{"formula": "diamond cubic Si", "sg": "No. 227", "case": "Se(Si), charge +1, spin 1/2, about Td symmetry, nucleus: Si with 4 Si at 2.36 Å, 5.92 Å from the atom with the most spin, mean of 24 alike", "xc": "HSE06", "remark": "the isotropic part lacks core polarization", "²⁹Si HFC A_xx (principal value of smallest magnitude) [MHz]": -2.47, "²⁹Si hyperfine parameter A_2 (principal values ordered by magnitude) [MHz]": -2.55, "²⁹Si principal hyperfine coupling constant of largest magnitude [MHz]": -2.77}
{"formula": "β-Si3N4", "sg": "No. 176", "case": "V(N)-Si(N), charge -3, spin 1/2, on the N site with 3 Si at a mean 1.74 Å and the N site with 3 Si at a mean 1.74 Å, about C1 symmetry, nucleus: Si with 3 N at 1.85 to 1.90 Å and 1 Si at 2.34 Å, with the most spin", "xc": "HSE06", "remark": "the isotropic part lacks core polarization", "²⁹Si HFC A_xx (principal value of smallest magnitude) [MHz]": -312, "²⁹Si hyperfine parameter A_2 (principal values ordered by magnitude) [MHz]": -321, "²⁹Si principal hyperfine coupling constant of largest magnitude [MHz]": -369}
{"formula": "4H-SiC", "sg": "P63mc", "case": "interstitial Ni, 4H polytype, charge +2, spin 1, about C3v symmetry, nucleus: Si with 4 C at 1.87 to 1.91 Å, 3.97 Å from the atom with the most spin, mean of 3 alike", "xc": "HSE06", "remark": "the isotropic part lacks core polarization", "²⁹Si HFC A_xx (principal value of smallest magnitude) [MHz]": -10.8, "²⁹Si hyperfine parameter A_2 (principal values ordered by magnitude) [MHz]": -10.8, "²⁹Si principal hyperfine coupling constant of largest magnitude [MHz]": -19.2}
{"formula": "sinoite (Si2N2O)", "case": "H(i)-V(N), charge -1, spin 1/2, about C1 symmetry, nucleus: Si with 1 O at 1.65 Å, 2 N at 1.75 to 1.77 Å and 1 Si at 2.52 Å, 3.11 Å from the atom with the most spin", "xc": "HSE06", "remark": "this charge is never the stable one; the isotropic part lacks core polarization", "²⁹Si HFC A_xx (principal value of smallest magnitude) [MHz]": -358, "²⁹Si hyperfine parameter A_2 (principal values ordered by magnitude) [MHz]": -359, "²⁹Si principal hyperfine coupling constant of largest magnitude [MHz]": -414}
{"formula": "alpha-quartz SiO2", "case": "V(O)-Mg(Si), charge -1, spin 1/2, about C1 symmetry, nucleus: Si with 3 O at 1.61 to 1.62 Å, with the most spin", "xc": "HSE06", "remark": "the isotropic part lacks core polarization", "²⁹Si HFC A_xx (principal value of smallest magnitude) [MHz]": -939, "²⁹Si hyperfine parameter A_2 (principal values ordered by magnitude) [MHz]": -940, "²⁹Si principal hyperfine coupling constant of largest magnitude [MHz]": -1102}